KPtO$_{3}$ [Pm$\bar{3}$m, cubic]
functional: r²SCAN
magnetic moment per atom: 0.34 Bohr magnetons per atom

K2MgSnSe4 [I-42m]
functional: HSE06
computed E$_{g}$: 2.94 eV